Formula	Space group	Method	Remark	Electronic DOS in a window of about ±0.2 eV centered on the Fermi energy [states/eV per atom]	Near-EF spin polarization [%]	Shear modulus (VRH average) [GPa]	Polycrystalline Young's modulus (Hill) [GPa]	Elastic modulus C11 [GPa]	Elastic modulus C12 [GPa]
Co3Ag2Ru3	P3m1	PBEsol	not the ground state	1.198	-3.55	88.33	233.0	395.3	171.5